hydroxylated β-Ga2O3(010) (5.8 terminal OH/nm², 5.8 bridging OH/nm²), Ga atom (in C2H6GaO3; bonded to O and C, and to 2 O of the surface) of the adsorbed product of the step O-GaMe2* + O3 → O-GaMe(OOOMe)* (earlier: GaMe3 binds at O-H and loses Me as CH4), coverage = 0.73/nm2 by HSE06 ΔSCF on r²SCAN+rVV10 geometries (remark: its lab check passed, but had no case like this; the product may have lower forms) => Ga 2p3/2 binding energy shift relative to the substrate peak 0.44 eV
amorphous InGaZnO4 with 6.9 OH per nm², surface Ga atom (bonded to 3 O, and to N of the adsorbate; 1.3 Å below the adsorbate-free surface's top heavy atom) beside the adsorbed product of the step O-Sn(NMe2)3* + H2O → O-Sn(NMe2)2(OH)* + HNMe2 (earlier: Sn(NMe2)4 binds at O-H and loses NMe2 as HNMe2), coverage 0.86 per nm² by r²SCAN ΔSCF on r²SCAN+rVV10 geometries (remark: its lab check passed, but had no case like this; one small patch, and a learned potential made the glass; the surface is metastable, as it has a lower form; the product may have lower forms) => Ga 2p3/2 binding energy shift relative to the substrate peak 0.32 eV, initial-state Ga 2p3/2 chemical shift referenced to the substrate signal 0.13 eV, final-state contribution to the Ga 2p3/2 core-level shift relative to the substrate peak 0.19 eV